DFT results

Al3 N5 Ni1 Si1 (space group R3m) by r2SCAN meta-GGA → E_f -1.1 eV per atom
Bi2 Si1 Ta3 (space group C2/m) by r2SCAN+rVV10 → E_f -0.2 eV per atom
In3 O3 Y1 (space group I4_132) by r2SCAN meta-GGA → E_f -1.7 eV per atom
Mn2 S4 V1 (space group P4_122) by r2SCAN+rVV10 → E_f -1.1 eV per atom
La1 Mo3 N5 (space group P2_1) by r2SCAN meta-GGA → E_f -1.0 eV per atom
F7 Fe1 Ni2 (space group C222_1) by r2SCAN+U → E_f -2.4 eV per atom
Co1 O4 Sn1 (space group P2/c) by r2SCAN+U+rVV10 → E_f -1.3 eV per atom
Ir1 O6 Sc2 (space group P-31m) by r2SCANh → E_f -2.3 eV per atom
Tm2S3 (space group P63/mcm) by r2SCANh → E_f -2.3 eV per atom
YWN3 (space group Pbca), no spin by r2SCAN meta-GGA → E_f -1.2 eV per atom
As1 La5 Ni2 (space group P2_1/m) by r2SCAN meta-GGA → E_f -0.6 eV per atom
B6 Ta4 Ti1 (space group Cmmm) by r2SCAN meta-GGA → E_f -0.9 eV per atom
Ni4 P3 Sr1 Zn1 (space group Cmcm) by r2SCAN meta-GGA → E_f -0.6 eV per atom
Mn1 N2 Nb1 Zr1 (space group P4/nmm) by r2SCAN meta-GGA → E_f -1.2 eV per atom
Ca2MoCu (space group Pmma) by r2SCAN meta-GGA → E_f 0.0 eV per atom
Cu1 Hf1 O5 V1 (space group Pnma) by r2SCAN meta-GGA → E_f -2.6 eV per atom
Pt3P2 (space group Cmcm), no spin by r2SCAN meta-GGA → E_f -0.4 eV per atom
N4 P2 S1 Si1 (space group P-3) by r2SCAN+rVV10 → E_f -0.6 eV per atom
Ni1 O7 W2 (space group C2/c) by r2SCAN+U+rVV10 → E_f -2.0 eV per atom
Au2 Sb1 Se3 (space group C2/m), spin-restricted by r2SCAN+rVV10 → E_f -0.1 eV per atom
In2 Ir1 (space group Fddd) by r2SCAN meta-GGA → E_f -0.3 eV per atom
Cs1 I1 Te3 (space group P2/c) by r2SCAN meta-GGA → E_f -0.7 eV per atom
tellurium dioxide (TeO2) (space group Pnma) by r2SCAN+rVV10 → E_f -1.1 eV per atom; vs experiment: TeO2 (P41212): formation enthalpy = -77.69 kcal/mol (298 K)
Ca1 Co2 N2 (space group P-3m1) by r2SCAN meta-GGA → E_f -0.3 eV per atom
Cd6 O10 Pr2 (space group P2_1/c) by r2SCAN meta-GGA → E_f -1.8 eV per atom
Ti2VZn (space group P42/mmc) by r2SCAN meta-GGA → E_f -0.1 eV per atom
chromium monofluoride (CrF) (space group Pnma) by r2SCAN+U → E_f -1.6 eV per atom
Ac2 Cu2 O5 (space group P4_2/m) by r2SCAN+U → E_f -2.4 eV per atom
Al3SiBC4 (space group R3m) by r2SCAN meta-GGA → E_f -0.1 eV per atom
B1 Ni7 (space group Pnma) by r2SCAN meta-GGA → E_f -0.1 eV per atom
Au2 O1 Se4 Zr1 (space group P2_1/m) by r2SCAN+rVV10 → E_f -1.0 eV per atom
Mg3B2N4 (space group Pmm2) by r2SCAN meta-GGA → E_f -0.9 eV per atom